formula & space group & system & theory & density of states N(E) averaged over approximately E_F ± 0.2 eV [states/eV per atom] & average Fermi velocity [10⁵ m/s] & E_strain [meV/atom] & direction-averaged in-plane stress σ_ip (positive for tension) [GPa] \\
\hline
Ti2ZnGa & P4/mmm, #123 & biaxial ε_∥ = +2.4%, (001) plane & rSCAN & 0.807 & 2.621 & 5.130 & 2.411 \\